Computed values

When a neutral vacancy on the Sc sublattice (V_Sc) in Al3CoSc2 (P63/mmc, #194) (36-atom host supercell) is calculated with r2SCAN meta-GGA, the density of states within about 0.4 eV of the Fermi level is 0.620 states/eV per atom.

We ran DFT (PBEsol) on an Ir-for-Co substitution (Ir_Co) in CsCl-type CoGa (1 out of 16) and found that its density of states within about 0.4 eV of the Fermi level is 0.592 states/eV per atom, its spin polarisation near the Fermi level is 3.76 % and its largest spin moment on one atom is 0.208 μB.

When neutral N in an interstitial position (N_i) in PtSc6Te2 (P31m, #157) (27-atom host supercell) is calculated with HSE12s, the density of states within about 0.4 eV of the Fermi level is 0.694 states/eV per atom.

When Zn substituting for Cu (next to 10 Co and 2 Cu) in Co3Cu2 (Cm) (1 in 12) is calculated with HSE06 hybrid DFT (remark: doubtful: the cells may be in different spin or electronic states, so their differences needn't come from the stated change), the density of states within about 0.4 eV of the Fermi level is 0.259 states/eV per atom, the spin polarisation near the Fermi level is -19.18 %, the net spin moment of the cell is 34.44 μB and the largest spin moment on one atom is 2.123 μB.

We ran DFT-LDA on FeCoNi3 (P3m1) and found that its density of states within about 0.4 eV of the Fermi level is 1.390 states/eV per atom, its spin polarisation near the Fermi level is -36.08 % and its largest spin moment on one atom is 2.148 μB.

We ran DFT (PBEsol) on a neutral vacancy on the Pd sublattice (V_Pd) (site 2 of 5) in InPd14Sb (P4/mmm, #123) (32-atom host supercell) (remark: doubtful: the average over energy may be far from the value at the Fermi level itself, and can even change the other way) and found that its density of states within about 0.4 eV of the Fermi level is 1.058 states/eV per atom.

When a Sn-for-Pd substitution (Sn_Pd) in CsCl-type InPd (1 out of 16) is calculated with DFT (PBEsol), the density of states within about 0.4 eV of the Fermi level is 0.338 states/eV per atom.

When CrFeTa2 (Fm-3m, #225) is calculated with optB86b-vdW, the density of states within about 0.4 eV of the Fermi level is 0.680 states/eV per atom.

We ran vdW-DF-C09 on AuSnZr6 (Pm-3, #200) and found that its density of states within about 0.4 eV of the Fermi level is 0.876 states/eV per atom.

We ran DFT (PBEsol) on LiBC (P-6m2) and found that its density of states within about 0.4 eV of the Fermi level is 0.057 states/eV per atom, its shear modulus (Hill average) is 122.5 GPa, its Young's modulus (Hill average) is 291.4 GPa, its elastic constant C11 is 649.8 GPa, its elastic constant C12 is 101.1 GPa and its elastic constant C13 is -8.69 GPa.

When Ag2Au3Cu12Zn10 (Fmm2, #42) (intermediate defect pair) is calculated with r2SCAN meta-GGA, the density of states within about 0.4 eV of the Fermi level is 0.290 states/eV per atom.

We ran HSEsol on LaYGa2 (I4/mmm) and found that its density of states within about 0.4 eV of the Fermi level is 0.352 states/eV per atom.

When a neutral vacancy on the La sublattice (V_La) (site 3 of 3) in GeLa8Se7 (I4/mmm, #139) (32-atom host supercell) is calculated with HISS, the density of states within about 0.4 eV of the Fermi level is 0.365 states/eV per atom.

We ran r2SCAN meta-GGA on a neutral Mo vacancy in V2MoMn (P4/mmm) (32-atom cell) and found that its density of states within about 0.4 eV of the Fermi level is 0.693 states/eV per atom.

We ran DFT-LDA on a Mn-for-Ni substitution (Mn_Ni) (site 1 of 2) in BaNi4O8 (R-3m, #166) (1 out of 8) (remark: doubtful: the cells may differ in a second way, such as a distortion that only some of them made, so their differences needn't come from the stated change) and found that its density of states within about 0.4 eV of the Fermi level is 0.592 states/eV per atom and its spin polarisation near the Fermi level is 22.49 %.

When Mo7Ni (Im-3m, #229) is calculated with TM, the density of states within about 0.4 eV of the Fermi level is 0.866 states/eV per atom.

When a Lu-for-Sn substitution (Lu_Sn) in Ni3Sn (P63/mmc, #194) (1 out of 6) is calculated with r2SCAN meta-GGA, the density of states within about 0.4 eV of the Fermi level is 0.828 states/eV per atom.

When a Cd-for-Cu substitution (Cd_Cu) in AsCu3S4 (P-43m, #215) (1 out of 12) is calculated with MN12-L, the density of states within about 0.4 eV of the Fermi level is 0.232 states/eV per atom.

We ran r2SCAN meta-GGA on TaW (P-1, #2) and found that its density of states within about 0.4 eV of the Fermi level is 0.696 states/eV per atom.

When 4Hb-S2Ta is calculated with r²SCAN+D3(BJ)-ATM+SOC, the density of states within about 0.4 eV of the Fermi level is 0.502 states/eV per atom.

We ran HSE12 on Y substituting for Zr in HfZrNi2Ge4 (P4mm) (1 in 4) and found that its density of states within about 0.4 eV of the Fermi level is 0.348 states/eV per atom.

We ran HSE06 hybrid DFT on a Pb-for-Sb substitution (Pb_Sb) in Al2SbZr5 (Fmmm, #69) (1 out of 4) and found that its density of states within about 0.4 eV of the Fermi level is 0.800 states/eV per atom.

When AuCNi3 (R-3m, #166) is calculated with optPBE-vdW, the density of states within about 0.4 eV of the Fermi level is 0.935 states/eV per atom, the spin polarisation near the Fermi level is -9.35 % and the largest spin moment on one atom is 0.178 μB.

We ran r²SCAN+rVV10 on a Sn-for-As substitution (Sn_As) (site 3 of 3) in As4CoNi3Y2 (C222, #21) (1 out of 12) and found that its density of states within about 0.4 eV of the Fermi level is 0.348 states/eV per atom, its spin polarisation near the Fermi level is 1.56 %, its net spin moment of the cell is 4.146 μB and its largest spin moment on one atom is 1.387 μB.